{"formula": "lanthanum manganese tin oxide (La2MnSnO6)", "sg": "Fm-3m, cubic", "case": "under an applied pressure of 10 GPa", "xc": "PBEsol+U", "maximum local spin moment [μB]": 4.508}
{"formula": "strontium titanium manganese oxide (Sr2TiMnO6)", "sg": "P4/mmm, tetragonal", "case": "(001) in-plane biaxial strain of -0.8%", "xc": "PBE", "remark": "not the ground state", "maximum local spin moment [μB]": 2.605, "E(ε) − E(0) [meV atom⁻¹]": 1.765, "mean in-plane stress (negative in compression) [GPa]": -2.767}
{"formula": "rubidium iron telluride (RbFeTe2)", "sg": "C2/c, monoclinic", "case": "(100) in-plane biaxial strain of -0.75%", "xc": "r2SCAN", "maximum local spin moment [μB]": 3.306}
{"formula": "sodium platinum iron oxide (NaPtFeO3)", "sg": "Fddd, orthorhombic", "xc": "PBE+U", "maximum local spin moment [μB]": 4.220}
{"formula": "potassium nickel oxide (K2NiO2)", "sg": "I4/mmm, tetragonal", "case": "-3.6% biaxial (001) strain at constant perpendicular cell length", "xc": "PW91", "maximum local spin moment [μB]": 1.261, "E(ε) − E(0) [meV atom⁻¹]": 12.01, "mean in-plane stress (negative in compression) [GPa]": -2.902}
{"formula": "Cu2FeSiTe4", "sg": "Fmm2, orthorhombic", "xc": "PBE0", "maximum local spin moment [μB]": 3.396}
{"formula": "sodium barium vanadium oxide (NaBa3VO6)", "sg": "R-3c, rhombohedral", "xc": "r2SCAN", "maximum local spin moment [μB]": 0.000}
{"formula": "Mn3VO4F3", "sg": "R3, rhombohedral", "xc": "PBE+U", "maximum local spin moment [μB]": 4.610}